Calculated properties

When undoped Cu2ZnGeS4 (orthorhombic, Pmn21) is measured, the band gap is 2.04 eV. According to DFT (LDA), As substituting for S (site 1 of 3) in wurtzite-stannite Cu2ZnGeS4 in Pmn21 (1 in 16) has a calculated largest gap near E_F of 0.342 eV and a calculated ε(lowest unoccupied) − ε(highest occupied) of 0.000 eV.
When bulk SrTa2O6 (orthorhombic, Pnma) is measured, the band gap is 4.4 eV. According to r2SCAN+D3(BJ)-ATM, the (11-20) face of strontium metatantalate in #162 (7.9 Å thin film) has a calculated direct gap E_g,dir of 4.731 eV.
According to DFT (r2SCAN), the (001) surface of BaNiGa2 in Cmcm (14.1 Å film) has a calculated E_g of 0.0 eV.
According to DFT (r2SCAN), Zr3Pt4Si4 in #71 has a formation energy per atom of -1.1 eV per atom.
At the PET-MAD-S 1.6 (machine-learned potential) level, Ge3Si4C3 in #8 shows an incompressibility of 133 GPa.
According to r2SCAN+D4, a sheet of HgGaTeI (remark: doubtful) has an E_vac − E_VBM of 5.7 eV.
According to DFT (PBEsol), the (100) face of Sr2Ca2Mg in #139 (6.2 Å thin film) has a N(E) within ~0.2 eV of E_F of 1.332 states/eV per atom.
According to HISS, the (110) face of Rh4Cu in #87 (12.6 Å thin film) has an electron work function of 4.6 eV.
According to DFT (PBEsol), K5AuP2 in #166 has an incompressibility of 22 GPa.
According to DFT (PBEsol), Y3As2Bi in #164 has a N(E) within ~0.4 eV of E_F of 0.236 states/eV per atom.
At the DFT (PBEsol) level, CsKNa2Te2 in #164 shows a m_h* (harmonic average over directions) of 0.605 mₑ, a modulus of rigidity (Hill average) of 10.69 GPa, a polycrystalline Young's modulus (Hill) of 26.14 GPa, a stiffness matrix element C11 of 36.99 GPa and a stiffness matrix element C12 of 10.94 GPa.
According to r2SCAN+D3(BJ), silver(II) trifluoromethanesulfonate in #2 has a N(E) within ~0.4 eV of E_F of 0.134 states/eV per atom.